First-principles data

Na3LiZr2Se6 (space group C2/m)
functional: DFT-LDA
remark: doubtful: it includes the strain energy of another functional's geometry
energy of mixing from Na2ZrSe3 and Li2ZrSe3 in the C2/m structure: 8.926 meV/atom

MnInGaTe4 (space group I-4)
functional: DFT-LDA
remark: not the ground state; doubtful: it includes the strain energy of another functional's geometry
energy of formation: -0.11 eV/atom

ZnSc$_{2}$O$_{4}$ (space group R3m)
functional: PET-OMat-S (machine-learned potential)
remark: without LO-TO splitting
top optical phonon: 637 cm-1

ZnPdSc (space group Cmcm)
functional: GGA-PBEsol
density of states within about 0.2 eV of the Fermi level: 0.575 states/eV per atom
Drude plasma energy (mean over directions): 4.724 eV
resistivity times mean free path, ρλ (mean over directions): 12.54 10⁻¹⁶ Ω m²

β-Si$_{3}$N$_{4}$ (space group P6$_{3}$/m), uniaxially strained by -0.75% along [11$\bar{2}$0]
functional: DFT-LDA
calculated smallest direct gap: 4.342 eV
experimental value: unstrained Si3N4 (c (cubic), Fd-3m): band gap 4.8 eV

Sr$_{4}$PBiO (space group I4mm)
functional: HSE06 hybrid DFT
volume: 29.3 Å³/atom

ordered Hf$_{0.5}$Zr$_{0.5}$O$_{2}$ (space group P2/c)
functional: HSE06 hybrid DFT
calculated smallest direct gap: 5.864 eV

Ga$_{2}$ZnSiAs$_{2}$P$_{2}$ (space group Fmm2)
functional: DFT-LDA
energy of mixing from ZnGa2SiAs4 and ZnGa2SiP4 in the I-42m structure: 7.152 meV/atom
highest zone-centre vibration of the computed cell: 453.2 cm⁻¹

ordered Zr$_{0.5}$Ti$_{0.5}$As (space group P$\bar{6}$m2)
functional: MS-PBEl
energy of formation: -1.08 eV/atom

Al$_{2}$In$_{2}$NSb$_{3}$ (space group P3m1)
functional: GGA-PBEsol
volume: 26.7 Å³/atom

Ba$_{6}$S$_{5}$ (space group C2/m)
functional: r2SCAN meta-GGA
remark: without LO-TO splitting
top optical phonon: 208 cm-1

GaCuS$_{2}$ (space group Cc)
functional: TPSSh
calculated smallest direct gap: 1.745 eV
experimental value: GaCuS2 (chalcopyrite, I-42d): band gap 2.53 eV (298 K, direct)